DFT results

TlAgTe (Pnma)
functional: r²SCAN+rVV10
average Bader charge of Tl: 0.45 e
average Bader charge of Ag: 0.11 e
average Bader charge of Te: -0.55 e

NaGaH3BP2O10 (C2/c)
functional: r²SCAN
average Bader charge of Na: 0.91 e
average Bader charge of Ga: 2.12 e
average Bader charge of H: 0.65 e
average Bader charge of B: 2.46 e
average Bader charge of P: 3.89 e
average Bader charge of O: -1.52 e

cubic perovskite RbPbCl3 (Pm-3m)
functional: r²SCAN+rVV10
average Bader charge of Rb: 0.92 e
average Bader charge of Pb: 1.32 e
average Bader charge of Cl: -0.75 e

Y5Au4Zn (P4/mmm)
functional: r²SCAN
average Bader charge of Y: 1.69 e
average Bader charge of Au: -1.76 e
average Bader charge of Zn: -1.37 e

TaMn2Co3 (Cmmm)
functional: r²SCAN
average Bader charge of Ta: 1.09 e
average Bader charge of Mn: 0.46 e
average Bader charge of Co: -0.67 e

scandium(III) sulfide (Fddd)
functional: r²SCAN
average Bader charge of Sc: 1.88 e
average Bader charge of S: -1.25 e

BaMo3Se3 (P6_3/m)
functional: r²SCAN
average Bader charge of Ba: 1.44 e
average Bader charge of Mo: 0.56 e
average Bader charge of Se: -1.04 e

LaZn12 (I4/mmm)
functional: r²SCAN
average Bader charge of La: 1.36 e
average Bader charge of Zn: -0.11 e

ScHf2Zn6 (P6/mmm)
functional: r²SCAN
average Bader charge of Sc: 1.51 e
average Bader charge of Hf: 1.35 e
average Bader charge of Zn: -0.70 e

CuScSnSe3 (C2/m)
functional: r²SCAN
average Bader charge of Cu: 0.39 e
average Bader charge of Sc: 1.77 e
average Bader charge of Sn: 1.03 e
average Bader charge of Se: -1.06 e

Ta2Pd9Cu (P4/mmm)
functional: r²SCAN
average Bader charge of Ta: 1.63 e
average Bader charge of Pd: -0.39 e
average Bader charge of Cu: 0.22 e

Mg2Pd (Fd-3m)
functional: r²SCAN
average Bader charge of Mg: 1.46 e
average Bader charge of Pd: -2.91 e

YCo6Zn6 (Immm)
functional: r²SCAN
average Bader charge of Y: 1.70 e
average Bader charge of Co: -0.26 e
average Bader charge of Zn: -0.02 e

TiNbAuZn (Pmmm)
functional: r²SCAN
average Bader charge of Ti: 1.23 e
average Bader charge of Nb: 0.60 e
average Bader charge of Au: -1.54 e
average Bader charge of Zn: -0.29 e

YIr2GeSi (P4/nmm)
functional: r²SCAN
average Bader charge of Y: 1.83 e
average Bader charge of Ir: -1.67 e
average Bader charge of Ge: 0.29 e
average Bader charge of Si: 1.22 e

SrIn2 (Imma)
functional: r²SCAN
average Bader charge of Sr: 1.33 e
average Bader charge of In: -0.66 e